DFT results

Al(CH3CH(CH2)CH3)2Cp adsorbed on Al/Cu-terminated η2-CuAl(001) (axes b < c < a) was studied in rev-vdW-DF2 (remark: an adsorbate's ring lies on the surface, and has nearly left its metal), where its d(Al_ads–Cu_surf), shortest equals 2.49 Å, its nearest-neighbor distance from adsorbate Al to surface Al equals 2.80 Å, its d(C_ads–Al_surf), shortest equals 2.07 Å, its maximum Al-C bond length within the adsorbate equals 2.15 Å and its max. C-C bond length (adsorbate) equals 1.57 Å.